First-principles data

1. Ge3 S1 Se1 Te1 (Cm), (010) slab, 10.0 Å slab: HSEsol theoretical smallest direct gap 1.099 eV